clean (010) face of orthorhombic NiSi (Pnma, shortest axis b), surface Ni atom (bonded to 4 Si, and to Cl of the adsorbate; 0.1 Å above the adsorbate-free surface's top heavy atom; one of 2 alike) beside intact adsorbed SiHCl3, areal coverage of 0.89 per square nanometer by r²SCAN ΔSCF on r²SCAN+rVV10 geometries (remark: its lab check passed, but had no case like this; the thin slab distorts; the surface is metastable, as it has a lower form; at best metastable, as a reacted form is lower) => core-level Ni 2p3/2 binding-energy shift (relative to the substrate's own line) -0.86 eV, initial-state part of the Ni 2p3/2 shift (relative to the substrate's own line) -0.81 eV, final-state (screening) part of the Ni 2p3/2 shift (relative to the substrate's own line) -0.05 eV